| formula | symmetry | case | functional | result |
|---|---|---|---|---|
| niobium diselenide (NbSe2) | R3m, #160 | - | r2SCAN+rVV10 | exfoliation energy per unit area 22.3 meV/Å²; exfoliation energy E_exf 78 meV/atom; monolayer E_vac − E_VBM 5.60 eV; single-layer electron affinity 5.52 eV |
| monoclinic hafnia | - | Ba(Hf)–Ti(Hf) pair | r2SCAN meta-GGA | metastable double acceptor level (-2/-1) above E_v 0.94 eV |